First-principles data

* AuIn3As2Te2 [P-4m2], +4.5% [110]/[001] shear strain: PET-OMat-S (machine-learned potential) energy relative to the unstrained cell 5.322 meV/atom, shear stress 1.176 GPa
* Pb2SbAsO4I2 [Amm2]: DD-r2SCANH theoretical band gap 3.05 eV